DFT results

- W on Mo's site beside a vacancy of Te in free-standing monolayer 2H-MoTe2: rev-vdW-DF2 (remark: not checked against measurements) association energy for neutral defects (energy cost of separating the pair) 0.05 eV
- Mn on W's site beside an adatom of H in free-standing monolayer 2H-WSe2: rev-vdW-DF2 (remark: the same atoms are lower as another defect; not checked against measurements) association energy for neutral defects (energy cost of separating the pair) 1.03 eV
- substitutional W on the Mo site next to S vacancy in freestanding 2H-MoS₂ monolayer: HSE06 hybrid DFT (remark: not checked against measurements) association energy for neutral defects (energy cost of separating the pair) -0.02 eV